First-principles data

At the PBE0-D3(BJ)//ωB97X-D3(BJ) level, the gas-phase dissociative ionization e⁻ + In(OMe)2 → In(OMe)⁺ + OCH3 + 2 e⁻ (remark: not checked against measurements) shows a thermochemical threshold E$_{th}$(0 K) of 9.21 eV.

According to B2GP-PLYP-D3(BJ)//ωB97X-D3(BJ), the gas-phase electron-impact dissociative ionization TeOBr + e⁻ → Br⁺ + TeO + 2e⁻ (remark: not checked against measurements) has a thermochemical threshold E$_{th}$(0 K) of 13.60 eV.

At the r2SCAN-D4//ωB97X-D3(BJ) level, the gas-phase dissociative electron attachment e⁻ + MePO3H2 → CH3P(O)OH⁻ + OH (parent molecule: methylphosphonic acid) (remark: not checked against measurements) shows a thermochemical threshold E$_{th}$(0 K) of 3.27 eV.

According to ωB97M-V//ωB97X-D3(BJ), the gas-phase dissociative ionization e⁻ + B(tBu)Cl2 → B(tBu)Cl + Cl⁺ + 2 e⁻ (remark: not checked against measurements) has a thermochemical threshold E$_{th}$(0 K) of 18.29 eV.

According to PBE0-D3(BJ)//ωB97X-D3(BJ), the gas-phase dissociative electron attachment e⁻ + Mo(EtCp)(CO)2 → Mo(EtCp)(CO)⁻ + CO (remark: not checked against measurements; a ground state's spin is unsure) has a thermochemical threshold E$_{th}$(0 K) of 1.45 eV.

At the CCSD(T)//ωB97X-D3(BJ) level, the gas-phase dissociative electron attachment e⁻ + AlH2Me → AlHMe⁻ + H (remark: not checked against measurements) shows a thermochemical threshold E$_{th}$(0 K) of 2.62 eV.

According to PBE0-D3(BJ)//ωB97X-D3(BJ), the gas-phase electron-impact dissociative ionization e + MoClBr$_3$ → MoBr$_3$⁺ + Cl + 2e (remark: not checked against measurements) has a thermochemical threshold E$_{th}$(0 K) of 12.11 eV.

At the PBE0-D3(BJ)//ωB97X-D3(BJ) level, the gas-phase DEA reaction RuOBr$_4$ + e⁻ → RuOBr$_3$⁻ + Br (remark: not checked against measurements) shows a thermochemical threshold E$_{th}$(0 K) of -2.59 eV.

According to PBE0-D3(BJ)//ωB97X-D3(BJ), the gas-phase ion-pair formation e⁻ + tBuNH2 → NHtBu⁺ (rearranged) + H⁻ + e⁻ (parent molecule: tert-butylamine) (remark: not checked against measurements) has a thermochemical threshold E$_{th}$(0 K) of 8.47 eV.

According to ωB97M-V//ωB97X-D3(BJ), the gas-phase ion-pair formation e⁻ + IrCp(chd) → Ir(chd)⁺ + Cp⁻ + e⁻ (chd: 1,3-cyclohexadiene) (remark: not checked against measurements) has a thermochemical threshold E$_{th}$(0 K) of 9.76 eV.

According to CCSD(T)//ωB97X-D3(BJ), electron-impact ion-pair formation from gas-phase PtCl₄ giving PtCl₃⁺ and Cl⁻ (remark: not checked against measurements) has a thermochemical threshold E$_{th}$(0 K) of 8.03 eV.

According to ωB97M-V//ωB97X-D3(BJ), the gas-phase electron-impact dissociative ionization SO(OH) + e⁻ → O⁺ + S(OH) + 2e⁻ (remark: not checked against measurements; unsure, as CCSD(T) disagrees) has a thermochemical threshold E$_{th}$(0 K) of 18.74 eV.

According to B2GP-PLYP-D3(BJ)//ωB97X-D3(BJ), the gas-phase dissociative ionization e⁻ + MoCp2(OH) → MoCp(OH)⁺ + Cp + 2 e⁻ (remark: not checked against measurements) has a thermochemical threshold E$_{th}$(0 K) of 9.56 eV.

At the r2SCAN-D4//ωB97X-D3(BJ) level, the gas-phase ion-pair formation e⁻ + TiCl3(NMe2) → TiCl2(NMe2)⁺ + Cl⁻ + e⁻ (remark: not checked against measurements) shows a thermochemical threshold E$_{th}$(0 K) of 8.17 eV.

At the B2GP-PLYP-D3(BJ)//ωB97X-D3(BJ) level, the gas-phase dissociative electron attachment e⁻ + BH(NEtMe) → BH⁻ + NEtMe (remark: not checked against measurements) shows a thermochemical threshold E$_{th}$(0 K) of 4.56 eV.

At the r2SCAN-D4//ωB97X-D3(BJ) level, ion-pair production in the gas phase (e + BOBr → BBr⁺ + O⁻ + e) (remark: not checked against measurements) shows a thermochemical threshold E$_{th}$(0 K) of 16.29 eV.

At the ωB97M-V//ωB97X-D3(BJ) level, the gas-phase dissociative electron attachment e⁻ + ZrH(NHMe)3 → ZrH(NHMe)2 + NHMe⁻ (remark: not checked against measurements) shows a thermochemical threshold E$_{th}$(0 K) of 3.73 eV.

At the PBE0-D3(BJ)//ωB97X-D3(BJ) level, dissociative electron attachment to gas-phase NiH yielding H⁻ and Ni (remark: not checked against measurements; the double hybrid and the other functionals disagree) shows a thermochemical threshold E$_{th}$(0 K) of 2.10 eV.

At the r2SCAN-D4//ωB97X-D3(BJ) level, the reaction HfF$_4$(thf)(g) + e⁻ → HfF$_4$⁻(g) + THF(g) (thf: tetrahydrofuran) (remark: not checked against measurements) shows a thermochemical threshold E$_{th}$(0 K) of 0.59 eV.

According to ωB97M-V//ωB97X-D3(BJ), the gas-phase electron-impact dissociative ionization InCl$_2$(PH$_3$) + e⁻ → Cl⁺ + InCl(PH$_3$) + 2e⁻ (remark: not checked against measurements) has a thermochemical threshold E$_{th}$(0 K) of 15.12 eV.

According to PBE0-D3(BJ)//ωB97X-D3(BJ), the gas-phase electron-impact dissociative ionization MoOI$_2$ + e⁻ → O⁺ + MoI$_2$ + 2e⁻ (remark: not checked against measurements) has a thermochemical threshold E$_{th}$(0 K) of 20.19 eV.

According to B2GP-PLYP-D3(BJ)//ωB97X-D3(BJ), the gas-phase dissociative ionization e⁻ + Ir(C5Me5)(cod) → Ir(cod) + C5Me5⁺ + 2 e⁻ (cod: 1,5-cyclooctadiene) (remark: not checked against measurements) has a thermochemical threshold E$_{th}$(0 K) of 12.17 eV.

According to r2SCAN-D4//ωB97X-D3(BJ), dissociative electron attachment to gas-phase NbO yielding O⁻ and Nb (remark: not checked against measurements) has a thermochemical threshold E$_{th}$(0 K) of 6.04 eV.

At the ωB97M-V//ωB97X-D3(BJ) level, dissociative electron capture by H$_2$SO$_4$ in the gas phase giving SO$_2$(OH) + OH⁻ (parent molecule: sulfuric acid) (remark: not checked against measurements) shows a thermochemical threshold E$_{th}$(0 K) of 2.17 eV.